Calculated properties

According to LDA on rescaled PBEsol geometries, a surface step running in the [011] direction on the (100) facet with aluminum termination of AlNi (Pm-3m) (unreconstructed, one layer high, from the vicinal (5 -1 1) surface with terraces 10.1 Å wide, third lowest-energy edge termination in PBEsol at midway chemical potentials, whose least coordinated atom is Al with 4 neighbours, with 1 more Al atom per period than the crystal and its terraces would have) (remark: the same calculation in r2SCAN+rVV10 missed its lab check) has a step formation energy per period at chemical potentials midway between the elemental limits of 1302 meV, a step line energy at the midpoint of the chemical potential range bounded by the pure elements of 324.6 meV/Å, an E$_{step}$ per period (Ni-rich, μ_Ni = μ of pure Ni) of 2012 meV and an E$_{step}$ per period (Al-rich, μ_Al = μ of pure Al) of 593 meV.
At the LDA on rescaled PBEsol geometries level, the step along [010] on the (100) surface of Cu (Fm-3m) (unreconstructed, one layer high, from the vicinal (501) surface with terraces 8.9 Å wide) (remark: the same calculation in r2SCAN+rVV10 missed its lab check) shows a step formation energy E$_{step}$ per unit cell along the step of 328 meV and a ledge energy per unit length of 92.9 meV/Å.
At the LDA on rescaled PBEsol geometries level, the B step (close-packed, with a triangular microfacet) on the (111) surface of NiSi2 (fluorite structure, unreconstructed, terrace ending in a whole Si-Ni-Si layer, one layer high, from the vicinal (553) surface with terraces 14.3 Å wide, lowest-energy edge termination in PBEsol at midway chemical potentials, whose least coordinated atom is Ni with 6 neighbours, stoichiometric) (remark: the same calculation in r2SCAN+rVV10 missed its lab check; not converged with the slab's thickness or the k-mesh) shows a step formation energy E$_{step}$ per unit cell along the step of 396 meV and a ledge energy per unit length of 104.3 meV/Å.
According to LDA on rescaled PBEsol geometries, a surface step running in the [010] direction on the (100) facet with aluminum termination of AlRu (Pm-3m) (single-height step on vicinal (201) with 6.0 Å wide terraces, no reconstruction, PBEsol lowest-energy edge at midpoint chemical potentials, minimum coordination number 6 at Al, 0.5 extra Al atoms per repeat unit with respect to the bulk and terraces) (remark: the same calculation in r2SCAN+rVV10 missed its lab check) has a step formation energy per period at chemical potentials midway between the elemental limits of 961 meV, a step line energy at the midpoint of the chemical potential range bounded by the pure elements of 324.7 meV/Å, an E$_{step}$ per period (Ru-rich, μ_Ru = μ of pure Ru) of 1275 meV and an E$_{step}$ per period (Al-rich, μ_Al = μ of pure Al) of 647 meV.